Calculated properties

formula & space group & system & theory & remark & highest Γ-point phonon frequency [cm-1] \\
\hline
tetragonal ordered Mg$_{0.4}$Cd$_{0.6}$Se & I$\bar{4}$m2 & - & r2SCAN & without LO-TO splitting & 316 \\
NaKSeO4 & I-4 & - & PBEsol & without LO-TO splitting & 849 \\
SrCaCdAsSb & Cmc21 & -1% uniaxial strain along [100] & HSE06 & without LO-TO splitting & 216 \\
rhombohedral Rb$_3$WO$_3$F$_3$ & R3 & +3% shear strain between [1-100] and [11-20] & r2SCAN & without LO-TO splitting & 919 \\
tetragonal Nb$_3$Cu$_2$Al & P4/mmm & - & PET-OMat-S (machine-learned potential) & without LO-TO splitting & 311 \\
trigonal HfMoS$_3$Te & P3m1 & at 4 GPa & rev-vdW-DF2 & without LO-TO splitting & 441 \\
monoclinic ordered In$_{0.5}$Ga$_{0.5}$I$_3$ & C2 & on the lattice of InGaAt6 & HSE06+D3(BJ) & without LO-TO splitting & 177 \\
Ti3Ag & P4/mmm & - & r2SCAN & without LO-TO splitting & 271 \\